Calculated properties

formula	symmetry	case	method	remark	result
MgAl$_2$O$_4$ (magnesium aluminate)	No. 227	spinel structure, in shear on (111) along [-1-12], other stresses relaxed	DFT (r2SCAN)	-	relative volume change at 1.4% shear strain 0.0 %; relative volume change at 3.5% shear strain 0.0 %; relative volume change at 7% shear strain 0.0 %; relative volume change at 10.5% shear strain 0.0 %; relative volume change at 14% shear strain 0.0 %; relative volume change at 17.5% shear strain 0.2 %
PtAl2	Fm-3m	fluorite-type structure, in shear on (110) along [1-10], other stresses relaxed	DFT (r2SCAN)	-	relative volume change at 1.4% shear strain 0.0 %; relative volume change at 3.5% shear strain 0.0 %; relative volume change at 7% shear strain 0.0 %; relative volume change at 10.5% shear strain 0.0 %
AlSb	F-43m	in tension along [100], other stresses relaxed	DFT (r2SCAN)	-	volumetric strain at a tensile strain of 15% 6.9 %; volumetric strain at a tensile strain of 17.5% 8.4 %; volumetric strain at a tensile strain of 20% 10.1 %; volumetric strain at a tensile strain of 22.5% 11.8 %; volumetric strain at a tensile strain of 25% 13.3 %; volumetric strain at a tensile strain of 27.5% 14.9 %
NiAl (nickel monoaluminide)	No. 221	under a constant hydrostatic pressure of 4 GPa, in shear on (110) along [001], other stresses relaxed, stress and strain counted from the hydrostatic state	DFT (r2SCAN)	-	relative volume change at 1.4% shear strain 0.0 %; relative volume change at 3.5% shear strain 0.1 %; relative volume change at 7% shear strain 0.4 %; relative volume change at 10.5% shear strain 0.8 %; relative volume change at 14% shear strain 1.4 %; relative volume change at 17.5% shear strain 2.1 %
NbAl$_3$ (niobium trialuminide)	No. 139	D022 structure, under a constant hydrostatic tension of 2 GPa, in tension along [100], other stresses relaxed, stress and strain counted from the hydrostatic state	DFT (r2SCAN)	past the first instability in r2SCAN	volumetric strain at a tensile strain of 15% 9.1 %; volumetric strain at a tensile strain of 15.7% 9.3 %; volumetric strain at a tensile strain of 16.2% 9.4 %; volumetric strain at a tensile strain of 16.9% 9.5 %; volumetric strain at a tensile strain of 17.5% 8.9 %
Ti$_2$N (dititanium nitride)	No. 136	anti-rutile-type structure, in tension along [100], other stresses relaxed	DFT (r2SCAN)	-	volumetric strain at a tensile strain of 15% 5.7 %; volumetric strain at a tensile strain of 17.5% 7.0 %; volumetric strain at a tensile strain of 20% 8.5 %; volumetric strain at a tensile strain of 22.5% 10.1 %; volumetric strain at a tensile strain of 25% 11.9 %; volumetric strain at a tensile strain of 27.5% 13.6 %
Al3Sc	Pm-3m	L12 structure, in shear on (001) along [100], other stresses relaxed	DFT (r2SCAN)	past the first instability in r2SCAN	relative volume change at 24.5% shear strain 5.5 %; relative volume change at 28% shear strain 6.6 %; relative volume change at 29.8% shear strain 7.0 %
RuSi (ruthenium monosilicide)	No. 221	under a constant hydrostatic pressure of 4 GPa, in tension along [111], other stresses relaxed, stress and strain counted from the hydrostatic state	DFT (r2SCAN)	past the first instability in r2SCAN	volumetric strain at a tensile strain of 25% 9.8 %; volumetric strain at a tensile strain of 27.5% 10.8 %; volumetric strain at a tensile strain of 30% 11.7 %; volumetric strain at a tensile strain of 32.5% 12.5 %
Sn (tin)	No. 141	white-tin-type structure, in tension along [001], other stresses relaxed	DFT (r2SCAN)	past the first instability in r2SCAN	volumetric strain at a tensile strain of 20% 9.4 %
SnO$_2$ (tin dioxide)	No. 136	rutile-type structure, in shear on (110) along [001], other stresses relaxed	DFT (r2SCAN)	-	relative volume change at 1.4% shear strain 0.0 %; relative volume change at 3.5% shear strain 0.0 %; relative volume change at 7% shear strain 0.2 %; relative volume change at 10.5% shear strain 0.4 %; relative volume change at 14% shear strain 0.6 %; relative volume change at 17.5% shear strain 1.0 %
ZnO (zinc oxide)	No. 186	wurtzite structure, under a constant hydrostatic pressure of 4 GPa, in shear on (0001) along [1-100], other stresses relaxed, stress and strain counted from the hydrostatic state	DFT (r2SCAN)	-	relative volume change at 21% shear strain -2.3 %; relative volume change at 24.5% shear strain -3.2 %; relative volume change at 28% shear strain -4.1 %; relative volume change at 31.5% shear strain -5.2 %; relative volume change at 35% shear strain -6.4 %
VSi$_2$ (vanadium disilicide)	No. 180	C40 structure, in tension along [10-10], other stresses relaxed	DFT (r2SCAN)	-	volumetric strain at a tensile strain of 1% 0.7 %; volumetric strain at a tensile strain of 2.5% 1.8 %; volumetric strain at a tensile strain of 5% 3.6 %; volumetric strain at a tensile strain of 7.5% 5.4 %; volumetric strain at a tensile strain of 10% 7.1 %; volumetric strain at a tensile strain of 12.5% 8.8 %
NiSi$_2$ (nickel disilicide)	No. 225	fluorite-type structure, in shear on (111) along [11-2], other stresses relaxed	DFT (r2SCAN)	-	relative volume change at 21% shear strain 1.4 %; relative volume change at 23.8% shear strain 2.1 %; relative volume change at 24.5% shear strain 2.3 %; relative volume change at 25.4% shear strain 2.6 %; relative volume change at 26.2% shear strain 3.1 %; relative volume change at 28% shear strain 4.0 %
GaAs (gallium arsenide)	No. 216	ordered alloy with Cd substituting for 1 of 8 Ga atoms, neutral Ga7CdAs8 cell of symmetry F-43m, in shear on (111) along [11-2], other stresses relaxed	DFT (r2SCAN)	-	relative volume change at 42% shear strain -4.7 %; relative volume change at 45.5% shear strain -5.6 %
RhAl (rhodium aluminide)	No. 221	in tension along [110], other stresses relaxed	DFT (r2SCAN)	past the first instability in r2SCAN	volumetric strain at a tensile strain of 25% 16.4 %; volumetric strain at a tensile strain of 27.5% 18.3 %; volumetric strain at a tensile strain of 30% 20.2 %
CuAl2	I4/mcm	C16 structure, in shear on (110) along [001], other stresses relaxed	DFT (r2SCAN)	the structure may change to another form before the highest stress; past the first instability in r2SCAN	relative volume change at 25.4% shear strain 3.2 %; relative volume change at 26.2% shear strain 3.4 %; relative volume change at 28% shear strain 3.8 %; relative volume change at 31.5% shear strain 4.7 %; relative volume change at 35% shear strain 5.7 %; relative volume change at 36.8% shear strain 6.1 %
MgF$_2$ (magnesium fluoride)	No. 136	rutile-type structure, in tension along [001], other stresses relaxed	DFT (r2SCAN)	-	volumetric strain at a tensile strain of 1% 0.4 %; volumetric strain at a tensile strain of 2.5% 1.1 %; volumetric strain at a tensile strain of 5% 2.2 %; volumetric strain at a tensile strain of 7.5% 3.3 %; volumetric strain at a tensile strain of 10% 4.5 %; volumetric strain at a tensile strain of 12.5% 5.7 %
ZrO$_2$ (zirconia)	No. 14	baddeleyite structure, axes a < b < c, β = 99°, in tension along [100], other stresses relaxed	DFT (r2SCAN)	-	volumetric strain at a tensile strain of 1% 0.5 %; volumetric strain at a tensile strain of 2.5% 1.2 %; volumetric strain at a tensile strain of 5% 2.3 %; volumetric strain at a tensile strain of 7.5% 3.4 %; volumetric strain at a tensile strain of 8.8% 3.9 %; volumetric strain at a tensile strain of 10% 4.5 %
Be (beryllium)	No. 194	in shear on (10-10) along [-12-10], other stresses relaxed	DFT (r2SCAN)	-	relative volume change at 14.9% shear strain 0.5 %; relative volume change at 16.2% shear strain 0.5 %; relative volume change at 17.5% shear strain 0.4 %
In (indium)	No. 139	body-centred tetragonal structure, in shear on (011) along [1-11], other stresses relaxed	DFT (r2SCAN)	in r2SCAN the structure is unstable, or nearly so, even before it's strained	relative volume change at 1.4% shear strain 0.0 %; relative volume change at 3.5% shear strain 0.1 %; relative volume change at 5.2% shear strain 0.2 %; relative volume change at 6.1% shear strain 0.3 %; relative volume change at 7% shear strain 0.3 %; relative volume change at 7.4% shear strain 0.3 %
BaF2	Fm-3m	fluorite-type structure, in tension along [110], other stresses relaxed	DFT (r2SCAN)	-	volumetric strain at a tensile strain of 1% 0.4 %; volumetric strain at a tensile strain of 2.5% 0.9 %; volumetric strain at a tensile strain of 5% 2.0 %; volumetric strain at a tensile strain of 7.5% 3.1 %; volumetric strain at a tensile strain of 10% 4.3 %; volumetric strain at a tensile strain of 12.5% 5.7 %
GaP	F-43m	in shear on (111) along [1-10], other stresses relaxed	DFT (r2SCAN)	-	relative volume change at 21% shear strain -0.8 %; relative volume change at 24.5% shear strain -1.2 %; relative volume change at 28% shear strain -1.8 %; relative volume change at 31.5% shear strain -2.5 %; relative volume change at 35% shear strain -3.4 %; relative volume change at 38.5% shear strain -4.3 %
Ag$_3$Sn	No. 59	D0a structure, axes b < c < a, in shear on (001) along [010], other stresses relaxed	DFT (r2SCAN)	-	relative volume change at 13.1% shear strain 0.7 %; relative volume change at 14% shear strain 0.8 %
VN (vanadium nitride)	No. 225	in tension along [111], other stresses relaxed	DFT (r2SCAN)	in r2SCAN the structure is unstable, or nearly so, even before it's strained	volumetric strain at a tensile strain of 1% 0.4 %; volumetric strain at a tensile strain of 2.5% 0.9 %; volumetric strain at a tensile strain of 5% 1.8 %; volumetric strain at a tensile strain of 7.5% 2.6 %; volumetric strain at a tensile strain of 10% 3.2 %; volumetric strain at a tensile strain of 12.5% 3.9 %
BeTe (beryllium telluride)	No. 216	in tension along [100], other stresses relaxed	DFT (r2SCAN)	past the first instability in r2SCAN	volumetric strain at a tensile strain of 30% 20.8 %; volumetric strain at a tensile strain of 32.5% 23.2 %; volumetric strain at a tensile strain of 35% 25.6 %; volumetric strain at a tensile strain of 37.5% 28.2 %; volumetric strain at a tensile strain of 40% 30.8 %; volumetric strain at a tensile strain of 42.5% 33.5 %
Mo (molybdenum)	No. 229	ordered alloy with S substituting for 1 of 16 Mo atoms, neutral Mo15S cell of symmetry P4mm, in tension along [100], other stresses relaxed	DFT (r2SCAN)	the cell distorts with no load, and only one orientation of that was followed	volumetric strain at a tensile strain of 1% 0.5 %; volumetric strain at a tensile strain of 2.5% 1.3 %; volumetric strain at a tensile strain of 5% 2.6 %; volumetric strain at a tensile strain of 7.5% 3.8 %; volumetric strain at a tensile strain of 10% 4.9 %; volumetric strain at a tensile strain of 12.5% 6.1 %
GaSb (gallium antimonide)	No. 216	in tension along [110], other stresses relaxed	DFT (r2SCAN)	-	volumetric strain at a tensile strain of 25% 6.4 %; volumetric strain at a tensile strain of 27.5% 4.8 %
TiSi$_2$ (titanium disilicide)	No. 63	C49 structure, axes a < c < b, in tension along [010], other stresses relaxed	DFT (r2SCAN)	-	volumetric strain at a tensile strain of 1% 0.7 %; volumetric strain at a tensile strain of 2.5% 1.8 %; volumetric strain at a tensile strain of 5% 3.5 %; volumetric strain at a tensile strain of 7.5% 5.3 %; volumetric strain at a tensile strain of 10% 7.0 %; volumetric strain at a tensile strain of 12.5% 8.7 %
Si (silicon)	No. 227	ordered alloy with Se substituting for 1 of 16 Si atoms, neutral Si15Se cell of symmetry R3m, in shear on (111) along [11-2], other stresses relaxed	DFT (r2SCAN)	the cell distorts with no load, and only one orientation of that was followed; a metastable form, as the cell has a lower one with no load	relative volume change at 1.4% shear strain 0.0 %; relative volume change at 3.5% shear strain 0.0 %; relative volume change at 7% shear strain -0.1 %; relative volume change at 8.8% shear strain -0.1 %; relative volume change at 10.5% shear strain -0.2 %; relative volume change at 11.4% shear strain -0.3 %
Ni2Al3	P-3m1	D513 structure, in tension along [2-1-10], other stresses relaxed	DFT (r2SCAN)	-	volumetric strain at a tensile strain of 15% 10.0 %
SiO$_2$ (silica)	No. 92	α-cristobalite structure, in shear on (011) along [100], other stresses relaxed	DFT (r2SCAN)	past the first instability in r2SCAN	relative volume change at 49% shear strain -15.6 %; relative volume change at 50.7% shear strain -15.7 %; relative volume change at 52.5% shear strain -15.6 %; relative volume change at 56% shear strain -18.6 %
Ti$_5$Si$_3$ (pentatitanium trisilicide)	No. 193	Mn5Si3-type structure, in tension along [10-10], other stresses relaxed	DFT (r2SCAN)	past the first instability in r2SCAN	volumetric strain at a tensile strain of 20% 11.1 %; volumetric strain at a tensile strain of 22.5% 12.3 %; volumetric strain at a tensile strain of 25% 13.2 %; volumetric strain at a tensile strain of 27.5% 14.0 %; volumetric strain at a tensile strain of 30% 14.6 %